Calculated properties

When rhombohedral SnSbTe$_{3}$ (space group R$\bar{3}$, No. 148) is calculated with r2SCAN+rVV10, the theoretical E$_{gap}$ is 0.10 eV.